Simulation summary

non-SCC DFTB+LJ (tight binding) gives C18H12F4 (space group P-1) (+2% axial strain in the [010] direction) (remark: doubtful) an effective mass of electrons of 5.43 m_0.

DFT-LDA predicts that Sc2GaF9 (space group P-3m1) (-2.4% axial strain in the [0001] direction) (remark: doubtful) has an effective mass of electrons of 4.09 m_0.

TASK gives Ga2SSe2 (space group C2/m) (keeping the Sc2SSe2 lattice) an effective mass of electrons of 0.46 m_0.

MS2 predicts that Li2MnSiSe4 (space group I-42m) (+2.25% (001) biaxial strain) has an effective mass of electrons of 1.76 m_0.

HSE06 hybrid DFT gives Pb2CdHgSe4 (space group I-42m) an effective mass of electrons of 0.28 m_0.

r2SCAN meta-GGA predicts that LiSr2AuO4 (space group P4/mmm) (+2% biaxial strain in the (001) plane, other dimensions held) has an effective mass of electrons of 1.01 m_0.

DFT (PBEsol) predicts that BaSrLaTaO6 (space group Cm) (+3% axial strain in the [001] direction) has an effective mass of electrons of 0.85 m_0.

r2SCAN+D3(BJ)-ATM gives C12H12N2Te2 (space group P-1) an effective mass of electrons of 1.30 m_0.